Calculated properties

[r2SCAN meta-GGA] (0001) NiGeO3 surface (R-3), film 9.1 angstroms in thickness: electron affinity (EA) = 3.47 eV
[HSE12s] K2NaNbO4 (potassium sodium niobium oxide) (I-4), (1 0 0) surface plane, film 14.3 angstroms in thickness: electron affinity (EA) = 1.92 eV
[DFT (PBEsol)] (1 0 0) InAl4PSb4 surface (I-4), film 14.4 angstroms in thickness: electron affinity (EA) = 4.42 eV
[TASK] MgSnO3 (R3c), (11-20) surface, 10.5 Å film: electron affinity (EA) = 4.33 eV
[mTASK] (1 0 0) In3Al2P4As surface (C2), film 18.2 angstroms in thickness: electron affinity (EA) = 3.37 eV
[r²SCAN+D3(BJ)-ATM] SrCuInSe3 (strontium copper indium selenide) (P21/m), (0 1 0) surface plane, film 10.1 angstroms in thickness: electron affinity (EA) = 3.80 eV
[HSE06 hybrid DFT] (11-20) In2Ga2N3As surface (P3m1), film 7.1 angstroms in thickness: electron affinity (EA) = 4.29 eV
[DFT (PBEsol)] GeTe, (100) film, about 12 Å thick: electron affinity (EA) = 3.82 eV
[DFT (PBEsol)] CsAlSe2 (cesium aluminum selenide) (Ama2), (1 1 0) surface plane, film 11.0 angstroms in thickness (remark: doubtful: the cells may differ in a second way, such as a distortion that only some of them made, so their differences needn't come from the stated change): electron affinity (EA) = 2.84 eV
[MS2] ilmenite SnTiO3, isolated sheet, 1L: electron affinity (EA) = 3.22 eV
[BLYP] B4CO4, (110) film, about 12 Å thick (on the ordered crystal's own axes), with Se for the outermost O: electron affinity (EA) = 3.48 eV
[HISS] BaOsF6 (barium osmium fluoride) (R-3), (11-20) surface plane, film 11.2 angstroms in thickness: electron affinity (EA) = 4.56 eV
[r2SCAN meta-GGA] Pt3S2Se4, isolated sheet: electron affinity (EA) = 4.43 eV
[MS1] (0 0 1) scheelite-type strontium chromate surface, film 9.2 angstroms in thickness: electron affinity (EA) = 4.34 eV
[HSE12] baryte (barium sulfate), (0 0 1) surface plane, film 10.7 angstroms in thickness: electron affinity (EA) = 0.87 eV
[mBEEF] HgGaTeI (P3m1), isolated sheet, 2-layer-thick film (remark: doubtful): electron affinity (EA) = 4.02 eV
[HSE06 hybrid DFT] Hf2Zr3S7Se3, Sn substitutional on Hf (Sn(Hf)) (next to 2 S and 4 Se) in a sheet, 1 of 4 replaced: electron affinity (EA) = 5.38 eV
[PBEsol+D3] (0 0 1) RbHgSbSe3 surface (P21/c), film 12.6 angstroms in thickness: electron affinity (EA) = 2.62 eV
[sX-LDA] (1 0 0) Si2GeSn surface (Ama2), 6.0 Å thick hydrogen-passivated film: electron affinity (EA) = 3.51 eV
[DFT-LDA] Sn3O4 (P21/c), sheet, 2 layers: electron affinity (EA) = 3.18 eV
[HSEsol] Sr2CaI6, Te substituting for I (next to 2 Ca and 1 Sr) in a sheet, 1 in 18: electron affinity (EA) = 4.99 eV
[DFT (PBEsol)] HgZn2Te3 (mercury zinc telluride) (Cc), (0 1 0) surface plane, film 13.2 angstroms in thickness: electron affinity (EA) = 3.95 eV
[HSE06 hybrid DFT] CaYCuTe3 (calcium yttrium copper telluride) (P21/m), (0 1 0) surface plane, film 4.2 angstroms in thickness: electron affinity (EA) = 3.20 eV
[HSE12] (1 0 0) MgHg2SSe2 surface (Cmc21), film 12.7 angstroms in thickness: electron affinity (EA) = 4.35 eV
[r²SCAN+D3(BJ)-ATM+SOC] W5S7Se3 (Cm), isolated sheet, 1L (remark: doubtful): electron affinity (EA) = 3.78 eV
[HSE06 hybrid DFT] (10-10) NaGeP surface (P63mc), film 12.5 angstroms in thickness: electron affinity (EA) = 3.45 eV
[r²SCAN+D3(BJ)] ZrS2I2, Br substitutional on I (Br(I)) in a sheet, 1 of 12 replaced: electron affinity (EA) = 4.58 eV
[r²SCAN+D3(BJ)] SbSeCl (C2/m), isolated sheet, 4-layer-thick film: electron affinity (EA) = 4.86 eV
[MS2] (0 1 0) NaMoO3F surface (P21/m), film 7.4 angstroms in thickness: electron affinity (EA) = 4.90 eV
[r²SCAN+rVV10] Hf2VSnSe8 (P2/m), sheet, 2 layers (remark: not the ground state): electron affinity (EA) = 5.83 eV
[GAM] Sr3Cu2O5 (Immm), (010) surface, 5.9 Å film: electron affinity (EA) = 3.36 eV
[r²SCAN+D3(BJ)-ATM] (0 1 0) CuAl2Se3I surface (Cm), film 3.9 angstroms in thickness: electron affinity (EA) = 3.55 eV